DFT results

La3BiSn4O14 (space group R-3m) by r2SCAN -> hole eff. mass (ab plane) 2.9 m0, m_h* (∥ c) 3.0 m0
K2Cu2NpTe4 (space group C2/m) by r2SCAN+rVV10 -> m_h* (∥ b) 0.32 m0, hole mass 2° off the a-axis 8.7 m0
TmMo2SbO9 (space group C2/c) by r2SCAN -> hole mass 7° off the a-axis 6.8 m0, valence-band hole effective mass at an angle of 7° to the reciprocal axis c* 19 m0
Bi2O3 (space group Pbcn) by r2SCAN+rVV10 -> m_h* (∥ c) 1.4 m0, m_h* along a 2.1 m0, m_h* (∥ b) 3.2 m0
Bi4(BO3)4(O2) (space group P-1) by r2SCAN -> effective mass of holes in a direction inclined at 14° to [11−1] 1.8 m0, effective hole mass along a direction tilted 25° from the normal to the b–c plane 4.7 m0, effective mass of holes in a direction inclined at 10° to [011] 11 m0
C7H7NO3S (space group P-1) by r2SCAN+rVV10 -> effective mass of holes in a direction inclined at 18° to [1−10] 2.9 m0, effective mass of holes in a direction inclined at 4° to [111] 7.5 m0, effective mass of holes in a direction inclined at 17° to [01−1] 12 m0
CsRaSiO3(OH) (space group P21) by r2SCAN -> m* of holes at 19° from the c-axis 2.8 m0, effective hole mass along a direction tilted 19° from the normal to the b–c plane 6.0 m0, m_h* (∥ b) 12 m0
C6H12Cl4Hg2N4 (space group Fddd) by r2SCAN+rVV10 -> m_h* (∥ b) 4.8 m0, m_h* (∥ c) 6.6 m0, m_h* along a 9.5 m0
C11H9NO4 (space group P21) by r2SCAN+rVV10 -> m* of holes at 4° from the c-axis 4.3 m0, effective hole mass along a direction tilted 4° from the normal to the b–c plane 8.9 m0, m_h* (∥ b) 18 m0
cesium orthoborate (space group Pbam) by r2SCAN -> m_h* (∥ c) 8.0 m0, m_h* (∥ b) 21 m0
CuZn2(PO4)2 (space group P-1) by r2SCAN -> hole mass 5° off the a-axis 2.5 m0, valence-band hole effective mass at an angle of 6° to the reciprocal axis c* 5.6 m0, m_h* (16° from b*) 14 m0
YGaF6 (space group C2/m) by r2SCAN+rVV10 -> m_h* (∥ b) 1.1 m0, effective mass of holes in a direction inclined at 10° to [101] 7.8 m0, effective mass of holes in a direction inclined at 13° to [10−1] 30 m0
IrICl2 (space group P-1) by r2SCAN+rVV10 -> hole mass 14° off the a-axis 0.94 m0, m_h* (7° from b*) 2.1 m0, effective mass of holes in a direction inclined at 13° to [10−1] 7.4 m0
LiCaUN3 (space group P21/m) by r2SCAN -> effective hole mass along a direction tilted 11° from the normal to the b–c plane 3.0 m0, m_h* (∥ b) 3.3 m0, m* of holes at 11° from the c-axis 16 m0
C15H12AgF3N4O3S (space group P-1) by r2SCAN+rVV10 -> valence-band hole effective mass at an angle of 13° to the reciprocal axis c* 3.3 m0
BaGa2Te4 (space group P4/nbm) by r2SCAN+rVV10 -> hole eff. mass (ab plane) 0.82 m0, m_h* (∥ c) 0.62 m0